* (CH3)2NNH2* → CH3N(CH2)NH2* + H* on Ir(111) at a MeCp precoverage of 1.9 nm⁻², surface cell area 1.61 nm²: harmonic transition-state theory on r2SCAN+rVV10//rev-vdW-DF2 (remark: the same calculation in rev-vdW-DF2 missed its lab check on clean surfaces' barriers; may be too fast, as any rise to the separated fragments isn't counted) 200 °C forward rate constant, log10(k/s⁻¹) 5.5, 300 °C forward rate constant, log10(k/s⁻¹) 6.7, 400 °C forward rate constant, log10(k/s⁻¹) 7.6
* Ti2N (P42/mnm), migration of the Ar interstitial: r2SCAN+rVV10 on rescaled r2SCAN geometries (remark: not checked against measurements; in at least one functional the barrier is too small to resolve) activation barrier for 3D migration neglecting zero-point vibrational energy 2.62 eV, 3D diffusion barrier with r2SCAN zero-point correction 2.61 eV
* AlSb (F-43m), Sb-site S in the core of the 30° Sb-core Shockley partial, Burgers vector 1/6⟨112⟩, line along ⟨110⟩, glide plane (111), core structure: glide set, with its core atoms paired along the line, one defect per 17.5 Å of line: HSE06 on r2SCAN geometries (remark: not checked against measurements) lowest-formation-energy charge state in the dislocation core, E_F at midgap -1 e, most stable charge state in the bulk with the Fermi level at mid-gap 1 e, +1/-1 charge-state transition energy in the bulk crystal, away from the dislocation, referenced to the bulk valence band edge 1.42 eV
* the reaction SiI2N(CH3)2* → N(CH3)2* + SiI2* on Mo/Si-terminated tetragonal MoSi2(110): rev-vdW-DF2 (remark: the barrier may be far too high, as the path may not begin at the reactant's lowest pose) nitrogen-silicon distance in the activated complex (bond being broken) 3.36 Å, imaginary frequency of the transition state (magnitude, rigid slab) 62 cm^-1, net QTAIM charge on the adsorbate in the transition state -0.68 e, ZPE difference between transition state and initial state -0.05 eV
* α-cristobalite SiO2(101) slab bearing 4.9 single silanols (≡Si-OH) per square nanometer of surface, band of the rock of CH3 bonded to N (the 3rd highest in wavenumber of 3 such; 4 modes per cell) at the reacting site after the step O-H* + HfCp(NMe2)3 → O-Hf(C5H5)(NMe2)2* + HNMe2, cell area 1.6 nm²: r2SCAN+rVV10 (remark: such values missed their lab check in r2SCAN+rVV10; the product may have lower forms) harmonic band position averaged over modes with intensities as weights 1082 cm^-1, harmonic band position after H → D exchange 828 cm^-1
* Al–O bond cleavage in AlF2(H2O)-OAl(OH)2(H2O) (a cluster model of Al2O3) by HF in aqueous solution, explicit solvation by 3 further H2O, 1 mol dm⁻³ etchant, mechanism in which the metal first coordinates the new ligand: LC-ωPBE-D3(BJ)/SMD//B3LYP-D4 (remark: this method missed its lab check; includes the metal's uptake of water; the metal may hold too few waters; forms with a further bridge, which can be much lower, were left out) Gibbs free energy of association of the separated reactants into the reactant complex at 25 °C -36.0 kJ/mol, free energy of the Al–F bond-forming transition state TS1 relative to the isolated reactants at 25 °C -5.2 kJ/mol, ΔG of the intermediate vs. separated reactants (bond intact, new ligand other than H2O on the metal, 25 °C) -51.6 kJ/mol, Gibbs energy at 25 °C of the second transition state, where the aluminum–oxygen bond breaks, referenced to infinitely separated reactants -13.6 kJ/mol, Gibbs free energy change from the separated reactants to the product complex at 25 °C -36.6 kJ/mol
* HfO2(001) (monoclinic, hydroxylated, 7.6 bridging OH/nm²), band of the Mo-O stretch of O bonded to Mo (one mode per cell) at the reacting site before the step O-H* + O-MoO2Cl* → (O)2MoO2* + HCl (earlier: MoO2Cl2 binds at O-H and loses Cl as HCl), cell area 1.1 nm²: r2SCAN+rVV10 mean internuclear distance r of the bonds taking part in the stretch 1.689 Å, longitudinal Cartesian force constant between the bonded atoms 47.0 eV/Å²
* a single Ta adatom on Mo(100): DFT-PBEsol (remark: the same calculation in r2SCAN+rVV10 missed its lab check on metal adatoms) adsorption energy relative to the free atom (negative = bound) -8.918 eV
* reaction Hf(N(CH3)2)3(NH3)* → Hf(HN(CH3)2)(N(CH3)2)2(NH2)* on Hf/N-terminated HfN(100): optB88-vdW//rev-vdW-DF2 (remark: the same calculation in rev-vdW-DF2 missed its lab check) activation energy from the adsorbed reactant 0.88 eV
* zinc-blende BN, Mg atom occupying a B lattice site paired with a C atom occupying a N lattice site, charge +1, spin 1/2, about C1 symmetry, nucleus: B with 4 N at 1.53 to 1.56 Å, 1.53 Å from the atom with the most spin, mean of 2 alike: r2SCAN on HSE06 geometries (remark: probably depends on the cell's size) e²qQ/h for ¹¹B -0.33 MHz, site spin magnetisation (Voronoi-cell integration) -0.003 electrons
* gas-phase addition WOF4 + SiH3N(CH3)2 → W(N(CH3)2)(SiH3O)F4: r2SCAN-D4//ωB97X-D3(BJ) (remark: not checked against measurements) activation enthalpy ΔH‡ at 298 K for the singlet pathway from isolated reactants 9.0 kJ/mol
* clean (001)-oriented slab of monoclinic WO3, ligand transfer O* + Hacac → O-H* + acac*, which hands acac to a top W atom (originally bonded to 5 O), 1.08 nm² surface cell: r2SCAN+rVV10 (remark: its electronic state is in doubt; other bonds change too) ΔE_ZPE for the reaction, from isolated reactants to product 0.03 eV
* solid Al2Co(acac)4(OiPr)4, molecular crystal, SG C2/c, 2 f.u./primitive cell: PBE0-D4//rev-vdW-DF2 (remark: the same calculation in rev-vdW-DF2 missed its lab check on differences between like compounds) ΔE_sub (static, no vibrations) 161.0 kJ/mol, approximate solid-to-gas enthalpy change at 298 K (static energy change − 2RT) 156.0 kJ/mol, D4 contribution to ΔE_sub (static) 198.2 kJ/mol
* rock-salt TaC, S atom occupying a Ta lattice site: DFT-PBEsol (remark: not checked against measurements) ΔE^f (hydrostatic, ΔV/V_0 = -1.5%) -41 meV, ΔE^f (hydrostatic, ΔV/V_0 = +1.5%) 21 meV, strain-induced change in formation energy, (001) biaxial strain of -2% -178 meV, strain-induced change in formation energy, (001) biaxial strain of +2% -14 meV, formation energy change ΔE_form (uniaxial stress ∥ [100], -1% strain) -23 meV, formation energy change ΔE_form (uniaxial stress ∥ [100], +1% strain) 5 meV
* F-43m InP with [Pb_In] = 1.2×10²¹ cm⁻³ (6.25% of In sites), periodically arranged neutral impurities, cell dimensions from r2SCAN+rVV10 for the undoped crystal, no spin-orbit interaction: LAK on r2SCAN geometries (remark: not checked against measurements; its carriers are neither clearly free nor bound) total magnetization per dopant atom 0.99 Bohr magnetons, atom-resolved magnetic moment M(Pb) 0.16 Bohr magnetons, spin magnetic moment on the atoms coordinating Pb 0.47 Bohr magnetons
* gaseous HOF, name: hypofluorous acid: binary-encounter-Bethe (BEB) theory on G0W0 levels//ωB97X-D3(BJ) (remark: not checked against measurements) total ionization cross section at an incident electron energy of 15 eV 0.0821 Å², total ionization cross section at an incident electron energy of 20 eV 0.499 Å², total ionization cross section at an incident electron energy of 30 eV 1.50 Å², total ionization cross section at an incident electron energy of 50 eV 2.61 Å², total ionization cross section at an incident electron energy of 70 eV 3.09 Å², total ionization cross section at an incident electron energy of 100 eV 3.30 Å²
* amorphous In-Ga oxide (In:Ga = 1:2), O atom (bonded to 3 In and 1 Ga; 3.99 Å from the defect) at interstitial H (charge -1; as a hydroxyl; nearest metals In at 2.5 Å, In at 2.5 Å, Ga at 2.5 Å, Ga at 2.6 Å and In at 2.6 Å): HSE06 on r2SCAN geometries (remark: such values missed their lab check; a learned potential made the glass; metals trap two of the electrons, and in HSE06 such forms are almost never as stable as charge +1) ¹⁷O C_Q 1.75 MHz
* AlMe2(OiPr) adsorbed on bare β-Si3N4(0001), coverage 0.67 per nm², intact: r2SCAN+rVV10 (remark: the surface is metastable, as it has a lower form; at best metastable, as a reacted form is lower in r2SCAN+rVV10) shortest interfacial C-Si bond, adsorbate C to substrate Si 1.90 Å, shortest interfacial Al-N bond, adsorbate Al to substrate N 1.80 Å, shortest interfacial O-Si bond, adsorbate O to substrate Si 1.72 Å, largest adsorption-induced change in Al-C bond length 0.313 Å, largest adsorption-induced change in Al-O bond length 0.200 Å, largest adsorption-induced change in C-O bond length 0.070 Å
* gas-phase reaction Ru(cyclo[CHCHCHCHN])(EtCp) + Si(O)(OSiH3)3 → Ru(cyclo[C(CHCH3)CHCHCHCH])(cyclo[CHCHCHCHN]) + Si(OH)(OSiH3)3, second reactant: a molecular model of a non-bridging oxygen, which is an Si-O radical; surface modeled: silica: ωB97X-D3(BJ) distance between the C and H atoms of the reacting bond in the first reactant 1.10 Å, MBO(C–H) for the reacting bond in the first reactant 0.94, q(Ru) (Hirshfeld, reactant 1) 0.31 e, Hirshfeld atomic charge of the carbon at the reaction centre in the first reactant -0.07 e
* otherwise H-covered Si(110), band of the symmetric Ga-Cl stretch of Cl bonded to Ga (mixed with the Si-Ga stretch of Ga bonded to two Cl and Si; motion of the slab's own bonds; one mode per cell) at the reacting site after the step GaCl3(g) → GaCl2* + Cl* (at two bonded surface atoms (bare Si and bare Si)), 1.3 nm² cell: rev-vdW-DF2 (remark: not checked against measurements; the product may have lower forms; less sure, as it couples to atoms that were held) surface-normal component of the infrared intensity per cell 11 km/mol
* C (Fd-3m), Li on C's site, net spin 2 μB at charge +1 and 3 μB at charge 0: DD-r2SCAN (remark: the spin is unsure) generalised configuration coordinate offset ΔQ between the +1 and 0 charge states 1.12 amu^½ Å, maximum atomic displacement between charge states +1 and 0 0.40 Å
* HCOOH(ad) → CHOH(ad) + O(ad) on Cp/Ru(10-15) (Cp precoverage 1.8 × 10¹⁴ cm⁻²), surface cell area 1.69 nm²: harmonic transition-state theory on rev-vdW-DF2 (remark: this method missed its lab check on clean surfaces' barriers) 200 °C forward rate constant, log10(k/s⁻¹) 4.9, 300 °C forward rate constant, log10(k/s⁻¹) 6.3, 400 °C forward rate constant, log10(k/s⁻¹) 7.2, log10 of the reverse rate coefficient in s⁻¹ per surface site at 300 °C, for unit coverages of the reacting species -1.9
* an uncharged 180° domain wall in a CuInP2S6-type monolayer of CuYP2Se6, started between two rows of mobile ions, two walls per 4 cells: r2SCAN+rVV10 (remark: not checked against measurements; the wall may be at a saddle, and functionals differ widely) wall line energy γ_DW (negative values indicate a preference for stripes) -7.32 meV/Å, domain wall thickness from the maximum gradient between adjacent rows 5.8 Å, peak polar displacement between the walls normalised to that of the uniformly polarised layer 1.04
* tetragonal (P42/nmc) HfO2 co-doped with 6.25 at.% Al and 3.12 at.% Mo (cation basis), stress-free, Hf29Al2MoO64 SQS supercell, one configuration: DFT-HSE06 (remark: the same calculation in r2SCAN+rVV10 missed its lab check; the tetragonal cell is distorted, and is tetragonal only on average; functionals disagree widely) ε_r^S (static, mean) 23.4, smallest eigenvalue of the static ε_r tensor at zero strain change 16.7, middle eigenvalue of the static dielectric tensor at fixed strain 24.7, largest eigenvalue of the static dielectric tensor at fixed strain 28.7
* perovskite CaTiO3 with 1 Cd for Ca in 8 formula units, stress-free, space group Pm, pseudocubic axes a ≤ b ≤ c, single domain at 0 K and fixed strain: r2SCAN+rVV10 with PBEsol's Born charges and ε∞ (remark: this method missed its lab check; the perovskite cell's tilts and polarity may come from its cation order; the cell is polar, so this may be a frozen ferroelectric's response; r2SCAN+rVV10 overestimates undoped CaTiO3's permittivity) orientationally averaged static dielectric constant 186, static κ along the a axis 214, b-axis static k value 206, static relative permittivity along the c axis 137
* shorted FeCAP made of (001)-oriented Pca21 ZrO2 and (111)-oriented, nitrogen-terminated TiN electrodes, t = 8 cation layers, B1 TiN strain-matched to the film, abrupt monodomain model, P = 0 for cubic fluorite, P pointing from the first layer to the last: r2SCAN+rVV10 (remark: not checked against measurements; an electrode reconstructed) Fermi-level density of states of cation layer 7 0.00018 per eV per cation, Fermi-level density of states of cation layer 8 0.0029 per eV per cation
* zinc blende AlN with In on 12.5% of the cation sites and Gd on 12.5% of the cation sites, stress-free, one quasi-random Al36In6Gd6N48 cell: r2SCAN+rVV10 volume/cation 23.63 Å³
* amorphous ternary oxide containing indium and gallium in a mole ratio of 1 to 5, O atom (of a hydroxyl; neighbours Ga at 1.87 Å (which has 4 O), Ga at 1.99 Å (5 O); H at 0.969 Å; 0.97 Å from the defect) at interstitial H (charge +1; as a hydroxyl; nearest metals Ga at 2.4 Å, Ga at 2.5 Å, Ga at 2.6 Å, Ga at 3.0 Å and Ga at 3.4 Å), smeared by 1 eV, energy axis anchored to the peak position measured for ZnO: LAK with a full core hole on r2SCAN geometries (remark: such values missed their lab check; a learned potential made the glass) O K-edge onset energy (σ = 0.25 Mb) 534.15 eV, O K-edge XAS centroid (528–548 eV) 539.75 eV, O K-edge XANES peak energy (peak 1 of 2) 536.1 eV, position of the 2nd of 2 oxygen K-edge absorption peaks 540.7 eV
* Y2O3(111) (bixbyite phase, fluorinated, 3.1 μ-F/nm²) + 1.0 adsorbed HF/nm², removal of one surface atom as H2O(g), 1.94 nm² surface cell: r2SCAN+rVV10 (remark: not checked against measurements; an upper bound) removal energy at the easiest site found, with any ligands taken from the surface 4.30 eV
* 4H-polytype SiC(0001) with every topmost Si atom bearing one OH, ordered monolayer of the silanetriol C12H12O3Si (O-H* + R-Si(OH)3 → O-Si(OH)2R* + H2O, R = biphenyl-4-yl), surface density 3.49 molecules per nm², 2 in each cell: rev-vdW-DF2 (remark: this kind of calculation missed its lab check; on the hexagonally stacked one of this polytype's two terraces; such tilts were far too large; the silanes aren't cross-linked) average tail tilt angle from the surface normal 38 °
* HfF4(100), ligand transfer F* + Zn(C2H5)2 → C2H5* + ZnF(C2H5), which hands C2H5 to a top Hf atom (originally bonded to 6 F), 1.52 nm² cell: r2SCAN+rVV10 (remark: not checked against measurements) pre-reaction adsorption energy, negative for a bound state -0.88 eV, ΔE_r from isolated reactants to desorbed products 0.86 eV, energy of reaction from the isolated reactants to the adsorbed products, without desorption -1.15 eV, desorption energy (E_des) of the gas-phase product 2.01 eV
* transition state of the gas-phase ligand exchange Ga(C2H5)3 + SiH3N(CH3)2 → Ga(N(CH3)2)(C2H5)2 + SiH3CH2CH3, on the singlet potential energy surface: ωB97X-D3(BJ) breaking Ga–C bond length 2.20 Å, Mayer bond order of the breaking Ga–C bond 0.48, breaking Si–N bond length 1.94 Å, Mayer bond order of the breaking Si–N bond 0.62, forming Ga–N bond length 2.00 Å, Mayer bond order (MBO) of the Ga–N bond being formed 0.58